DFT results

hydroxylated (101) surface of α-cristobalite SiO₂, 4.9 OH nm⁻², all single silanols, reaction O-Hf(C5H5)2Cl* + H2O → O-Hf(C5H5)2(OH)* + HCl (co-reactant's ligand exchange; following O-H* + HfCp2Cl2 → O-Hf(C5H5)2Cl* + HCl; the grafted Hf is bonded to one O of the surface), 1.63 nm² slab cell by RPBE//r2SCAN+rVV10 (remark: r2SCAN+rVV10 missed its lab check on barriers; a higher saddle may lie on the way) → activation barrier (largest rise from a minimum to a saddle) 1.26 eV, transition-state energy (relative to the separated reactants) 0.96 eV
amorphous Si₂N₂O with NH₂, OH and NH surface densities of 1.7, 3.4 and 3.4 nm⁻², respectively, etch step (*NH)2(*O)Si(OH) + HF(g) + H2O(g) → (*NH)2(*O)SiF + H2O(g) + H2O(g) (HF replacing OH, with H2O as the proton's relay), Si site with initial bond lengths Si-O 1.62, 1.66 Å and Si-N 1.70, 1.73 Å, breaking the 1.62 Å bond, 1.18 nm² cell by HSE06-D3(BJ)//r2SCAN+rVV10 (remark: r2SCAN+rVV10 missed its lab check on barriers; a higher saddle may lie on the way; its edge-sharing tetrahedra may be unusually reactive; one patch of a glass that a learned potential made; one site of one small amorphous model; the saddle may be that of another motion; the surface is metastable, as it has a lower form) → activation barrier (from the adsorbed state) 1.36 eV, transition-state energy (relative to the separated reactants) -0.18 eV, reverse barrier (from the adsorbed products) 0.77 eV, overall barrier (largest rise from any state to a later one, desorption included) 1.36 eV
SnF4(001), ligand transfer F* + Hhfac → hfac* + HF, which hands hfac to a top Sn atom (originally bonded to 6 F), 1.65 nm² cell by r2SCAN+rVV10 (remark: this method missed its lab check on barriers; a higher saddle may lie on the way) → activation barrier (from the adsorbed state) 0.58 eV, transition-state energy (relative to the separated reactants) -0.14 eV, reverse barrier (from the adsorbed products) 0.00 eV
non-crystalline Si₃N₄ with surface concentrations [NH₂] = 4.3 nm⁻² and [NH] = 4.3 nm⁻², etch step (*N)3SiF + HF(g) → (*N)2SiF2 + *NH (HF breaking the Si-N back bond), attack on the 1.75 Å bond of the Si with pre-reaction bonds to F (1.61 Å) and N (1.74, 1.74, 1.75 Å), in a cell of 1.16 nm² by r2SCAN+rVV10 (remark: this method missed its lab check on barriers; a proton is already shared or passed in the adsorbed state; its edge-sharing tetrahedra may be unusually reactive; one patch of a glass that a learned potential made; one site of one small amorphous model; the surface is metastable, as it has a lower form) → activation barrier (from the adsorbed state) 2.02 eV
otherwise hydrogen-covered germanium (110) surface, reaction Cl* + H* → HCl(g) (recombinative desorption) at two top atoms that face each other across a trough (Ge-Cl and Sn-H), 1.36 nm² slab cell by HSE06-D3(BJ)//r2SCAN+rVV10 (remark: r2SCAN+rVV10 missed its lab check on barriers; no saddle was found) → activation barrier 2.15 eV
hydroxylated bixbyite Y₂O₃(111) at a bridging-OH density of 3.1 nm⁻², reaction OH* + MeOH → OMe* + H2O (surface group's replacement), periodic cell with a 1.94 nm² cross section by HSE06-D3(BJ)//r2SCAN+rVV10 (remark: not checked against measurements; the product isn't quite the equation's) → activation barrier (from the adsorbed state) 0.42 eV, transition-state energy (relative to the separated reactants) -0.77 eV, reverse barrier (from the adsorbed products) 0.36 eV, overall barrier (largest rise from any state to a later one, desorption included) 1.12 eV
non-crystalline silicon oxycarbide containing 9 atom % C but no H (simulation cell Si₄₂C₁₀O₆₄), reaction Si-C + CH3OH → Si-OCH3 + H-C of one molecule with one Si-C bond, on average for 3 bonds taken as representative by PBE0-D3(BJ) on r2SCAN+rVV10 geometries (remark: barely checked against measurements; the glass is a bond-switching model; probably about 0.2 eV too low, to judge by coupled cluster on molecules; at some sites it includes the molecule's move from another atom, where it may react more easily) → activation barrier (from the molecule's lowest state beside the bond) 3.43 eV
Ge(111), with one H on each top Ge atom, etch step (*Ge)3Ge(OH) + H2O(g) + H2O(g) → (*Ge)2Ge(OH)2 + *GeH + H2O(g) (H2O breaking the Ge-Ge back bond, with a second H2O as the proton's relay), 1.25 nm² cell by HSE06-D3(BJ)//r2SCAN+rVV10 (remark: r2SCAN+rVV10 missed its lab check on barriers) → activation barrier (from the adsorbed state) 2.88 eV, transition-state energy (relative to the separated reactants) 2.01 eV, reverse barrier (from the adsorbed products) 1.49 eV